DFT results

The band of the Si-O stretch of O bonded to Mo and Si (mixed with the Mo-O stretch of O bonded to Mo and Si; one mode per cell) at the reacting site after the step O-MoOCl3* + NH3 → O-MoOCl2(NH2)* + HCl (earlier: MoOCl4 binds at O-H and loses Cl as HCl) on α-cristobalite SiO2(101) with 4.9 single silanols per nm² (1.6 nm² cell) was studied in rev-vdW-DF2 (remark: such values missed their lab check in r2SCAN+rVV10; the product may have lower forms), where its ν̃_harm equals 988 cm⁻¹.
B on Ge's site next to a vacancy of Si in zinc-blende SiGe [F-43m] (an ordered alloy, charge -1, C3v symmetry, local vibrational mode: the 3rd highest of 3, 2-fold degenerate, in a phonon gap) was studied in HSE06 at r²SCAN's lattice (remark: its lab check passed, but had no case like this; the ground state's spin is unsure; another spin is lower in r2SCAN), where its harmonic vibrational frequency (64-site supercell, single k-point) equals 275 cm⁻¹.
The band of the antisymmetric B-H stretch of BH2 bonded to two Ge (one mode per cell) at the reacting site after the step BH3(g) → BH2* + H* (at the two atoms of one dimer (bare Ge and bare Ge)) on adsorbate-free Ge(001)-(2x1) (2.6 nm² per periodic cell) was studied in r²SCAN+rVV10 (remark: other bonds also changed, which the equation doesn't show; the product may have lower forms), where its ν̃_harm equals 2577 cm⁻¹, its Morse estimate of the anharmonic vibrational wave number equals 2472 cm⁻¹ and its harmonic wavenumber ν̃ of the deuterated analogue (D instead of H) equals 1927 cm⁻¹.
Within rev-vdW-DF2, the band of the Si-C stretch of CH3 bonded to Si (mixed with the rock of CH3 bonded to Si; the higher in wavenumber of 2 such; one mode per cell) at the reacting site after the step SiMe3* → SiMe2* + Me* (earlier: SiMe3(NMe2) dissociates at its bond to NMe2) on Ru(0001) (clean) (1.0 nm² per periodic cell) (remark: such values missed their lab check in r2SCAN+rVV10; the product may have lower forms) is found to have a ν̃_harm of 642 cm⁻¹.